First-principles data

* K<sub>6</sub>O<sub>2</sub>Se (11-20) surface [P-31m, no. 162], film thickness 10.3 Å: GGA-PBEsol electron affinity 1.2 eV
* Cd<sub>5</sub>S<sub>3</sub>SeTe (0 1 0) surface [Imm2, no. 44], film thickness 4.3 Å: HSE electron affinity 3.4 eV
* YbVO<sub>4</sub> (1 1 0) surface [I4<sub>1</sub>/amd, no. 141], film thickness 9.9 Å: MS-PBEl (remark: doubtful; 4f levels left out) electron affinity 4.7 eV
* CdInPSe (11-20) surface [R3m, no. 160], film thickness 4.2 Å: r²SCAN electron affinity 3.6 eV